DFT results

We ran rev-vdW-DF2 on the reaction CNH2* → CNH* + H* on Mo/N-terminated β-Mo2N(001) and found that its stretched N-H bond length in the TS geometry (bond breaking) is 1.52 Å, its ν‡ (magnitude of the imaginary frequency, fixed slab) is 1108 cm⁻¹, its net QTAIM charge on the adsorbate in the transition state is -1.06 e and its ΔZPE‡ (forward) is -0.20 eV.
When the reaction NH* + O* → OH* + N* on Mo(111) is calculated with rev-vdW-DF2, the stretched N-H bond length in the TS geometry (bond breaking) is 1.28 Å, the H–O distance in the transition state, forming bond is 1.29 Å, the ν‡ (magnitude of the imaginary frequency, fixed slab) is 1389 cm⁻¹, the net QTAIM charge on the adsorbate in the transition state is -1.95 e and the ΔZPE‡ (forward) is -0.12 eV.